[HSE06] A-type lanthana, interstitial O (O_i), charge +1, spin 1/2, about Ci symmetry, nucleus: La with 7 O at 2.29 to 2.73 Å, 2.58 Å from the atom with the most spin, mean of 2 alike (remark: this charge is never the stable one; the isotropic part lacks core polarization): isotropic HFCC for lanthanum-139 = -6.89 MHz, ¹³⁹La dipolar hyperfine term A_dip (A∥ = A_iso + 2A_dip) = 1.82 MHz